Calculated properties

Crystal & Symmetry & System & Functional & Remark & Result \\
\hline
BiMn$_{2}$O$_{2}$(PO$_{4}$) & Pnma & - & r²SCAN+U and HSE06 & - & frequency ω of the strongest infrared-active mode 961 cm^-1; intensity of the strongest IR band 1157 km/mol; total infrared intensity 7084 km/mol; maximum polar-mode LO frequency ω$_{LO}$ 1120 cm^-1 \\
Cu4CdZnSn2S8 & P-42m & - & HSE06 + spin-orbit coupling & - & thermopower of the undoped material at 600 K assuming DOS-proportional scattering -928 μV/K; thermopower of the undoped material at 900 K assuming DOS-proportional scattering -609 μV/K \\
Ba3P2S8 & P-3m1 & holes & r²SCAN + spin-orbit coupling & - & thermoelectric power (TEP) at 900 K with doping of 1e+18 per cubic centimetre 689 μV/K; thermoelectric power (TEP) at 900 K with doping of 1e+19 per cubic centimetre 491 μV/K; thermoelectric power (TEP) at 900 K with doping of 1e+20 per cubic centimetre 299 μV/K; thermoelectric power (TEP) at 900 K with doping of 1e+21 per cubic centimetre 151 μV/K \\
ScCuGe & P-62m & holes & r²SCAN + spin-orbit coupling & The undoped crystal's own electrons and holes change the coefficient by 10 μV/K or more up to 10²¹ per cm³ at 300 K, up to 10²¹ at 600 K and up to 10²¹ at 900 K, and the second set's often at heavier doping and lower temperature too. Those values, of which some even have their sign reversed, hang on the overlap, and on giving electrons and holes the same relaxation time. r2SCAN can close a real gap. HSE06 gives these bands no gap & maximum PF/τ at 600 K 0.33 ×10¹⁰ W/(m K² s); maximum PF/τ at 900 K 2.9 ×10¹⁰ W/(m K² s) \\
Ba3Mg2As4 & C2/m & - & r²SCAN+rVV10 & - & Ba-projected ⟨ω$_{ph}$⟩ 83 cm^-1; Mg-projected ⟨ω$_{ph}$⟩ 234 cm^-1; As-projected ⟨ω$_{ph}$⟩ 130 cm^-1 \\
Ca$_{7}$H$_{12}$Cl$_{2}$ & P-6 & - & r2SCAN & - & frequency ω of the strongest infrared-active mode 779 cm^-1; intensity of the strongest IR band 9098 km/mol; total infrared intensity 35589 km/mol; maximum polar-mode LO frequency ω$_{LO}$ 1158 cm^-1 \\
barium strontium oxide (BaSr$_{5}$O$_{6}$) & C2/m & mobile holes (h⁺) & r²SCAN + spin-orbit coupling & - & thermoelectric power (TEP) at 600 K with doping of 1e+18 per cubic centimetre 785 μV/K; thermoelectric power (TEP) at 600 K with doping of 1e+19 per cubic centimetre 587 μV/K; thermoelectric power (TEP) at 600 K with doping of 1e+20 per cubic centimetre 389 μV/K; thermoelectric power (TEP) at 600 K with doping of 1e+21 per cubic centimetre 195 μV/K \\
6H-BaTcO$_{3}$ & - & - & r2SCAN & - & average on-site force constant of Ba 97 N/m; average on-site force constant of Tc 430 N/m; average on-site force constant of O 181 N/m \\
CrSnSbO$_{6}$ & P4$_{2}$nm & - & r²SCAN+U & - & distance to the convex hull 0.0 meV/atom; density ρ 6.38 g/cm3; formation energy with SOC -1.984 eV per atom \\
VIr3 & Pm-3m & V 2p core level, reference: vanadium, in space group 229 & r2SCAN & - & binding energy relative to the Fermi level 513.58 eV; shift in binding energy 1.48 eV; core-level binding energy shift due to initial-state effects 1.59 eV; screening correction to the initial-state core-level shift -0.11 eV \\
ordered ZnSe$_{0.8}$S$_{0.2}$ & R3m & - & r2SCAN & - & conduction-band Fröhlich electron–phonon coupling constant 0.413; polaronic binding energy of a conduction electron 14 meV; electron-polaron mass m$_{pol}$ 0.15 m_e; hole Fröhlich coupling constant 0.898; h⁺ polaron binding energy 30 meV; average ħω_LO 33 meV \\
calcium platinum oxide (Ca$_{2}$Pt$_{3}$O$_{8}$) & C2/m & temp. 600 K & r2SCAN & - & median heat-carrier MFP 33 nm; thermal-conductivity-weighted median phonon group velocity 2.6 km s⁻¹; median τ$_{ph}$ (heat carriers) 11 ps \\
Sr$_{6}$N$_{2}$Te$_{3}$ & R-3c & temp. 600 K & r²SCAN+rVV10 & - & 100 × F$_{cubic}$/F$_{harmonic}$ at classical thermal displacements 23; four-phonon percentage of the total scattering rate of heat-carrying phonons 13; coherences' conductivity κ$_{C}$ as a percentage of total lattice thermal conductivity 28 \\
copper zinc aluminum sulfide (CuZn$_{2}$AlS$_{4}$) & I-42m & temp. 600 K & r2SCAN & - & median heat-carrier MFP 120 nm; thermal-conductivity-weighted median phonon group velocity 3.0 km s⁻¹; median τ$_{ph}$ (heat carriers) 34 ps \\
lanthanum yttrium rhodium oxide (La$_{2}$YRhO$_{6}$) & P2$_{1}$/c & - & HSE06 & - & optical dielectric constant 4.76; refractive index n 2.18; refractive index anisotropy (Δn) 0.035; R (below E$_{g}$) 0.138; α$_{e}$ 18.3 Å³ per formula unit \\
ZnHfF6 & Fm-3m & holes & HSE06 + spin-orbit coupling & - & maximum PF/τ at room temperature 45 ×10¹⁰ W/(m K² s); maximum PF/τ at 600 K 80 ×10¹⁰ W/(m K² s); maximum PF/τ at 900 K 99 ×10¹⁰ W/(m K² s) \\
calcium hafnium oxide (Ca$_{4}$Hf$_{4}$O$_{11}$) & Pm & - & HSE06 + spin-orbit coupling & - & thermopower S (undoped, T = 900 K) 128 μV/K \\
AuAsSe & Pca2$_{1}$ & conduction-band electrons & HSE06 + spin-orbit coupling & - & peak τ-scaled power factor σS²/τ at 600 K under the constraint abs(S) ≥ 100 μV K⁻¹ 14 ×10¹⁰ W/(m K² s) \\
albite (NaAlSi$_{3}$O$_{8}$) & - & - & r2SCAN & - & Na-projected ⟨ω$_{ph}$⟩ 152 cm^-1; Al-projected ⟨ω$_{ph}$⟩ 490 cm^-1; Si-projected ⟨ω$_{ph}$⟩ 607 cm^-1; O-projected ⟨ω$_{ph}$⟩ 527 cm^-1 \\
bcc Fe & - & temp. 600 K & r2SCAN & - & frequency at which the normalised accumulated lattice thermal conductivity reaches 50% 179 cm^-1; frequency at which the normalised accumulated lattice thermal conductivity reaches 90% 247 cm^-1 \\
K$_{2}$Ba$_{3}$Cu$_{2}$Sb$_{2}$S$_{10}$ & C2/m & - & r²SCAN and r²SCAN+rVV10 & - & optical dielectric constant 5.67; vibrational part of the static dielectric constant 7.34; refractive index n 2.38; refractive index anisotropy (Δn) 0.313; R (below E$_{g}$) 0.167; α$_{e}$ 69.1 Å³ per formula unit \\
SeS & P1 & - & r²SCAN + spin-orbit coupling & - & thermopower of the undoped material at 900 K assuming DOS-proportional scattering 243 μV/K \\
La3AlO & Pm-3m & - & r²SCAN+rVV10 & - & pressure coefficient dω/dp of the highest optical phonon 9.7 cm-1/GPa; mode gamma of the highest-energy phonon 1.95; minimum mode Grüneisen parameter for frequencies at or above 50 cm-1 0.1; bulk modulus B 73 GPa \\
SrSnSeS & Pmm2 & conduction-band electrons & r²SCAN + spin-orbit coupling & The undoped crystal's own electrons and holes change the coefficient by 10 μV/K or more up to 10¹⁸ per cm³ at 600 K and up to 10¹⁹ at 900 K, and the second set's often at heavier doping and lower temperature too. Those values, of which some even have their sign reversed, hang on the gap, and on giving electrons and holes the same relaxation time. r2SCAN usually makes a gap too narrow. HSE06 gives these bands a gap of 0.47 eV & thermoelectric power (TEP) at room temperature with doping of 1e+18 per cubic centimetre -320 μV/K; thermoelectric power (TEP) at room temperature with doping of 1e+19 per cubic centimetre -136 μV/K; thermoelectric power (TEP) at room temperature with doping of 1e+20 per cubic centimetre -50 μV/K \\